## wurtzite GaN, Mn_{Ga}–Be_{i} pair, charge +2, spin 2, about Cs symmetry, nucleus: Ga with 4 N at 1.94 to 1.98 Å, 3.15 Å from the atom with the most spin, mean of 2 alike
PBEsol on HSE06 geometries results
remark: the isotropic part lacks core polarization
isotropic hyperfine parameter a(⁶⁹Ga): 10.8 MHz
anisotropic part (A∥ − a_iso)/2 of the ⁶⁹Ga hyperfine interaction: 0.64 MHz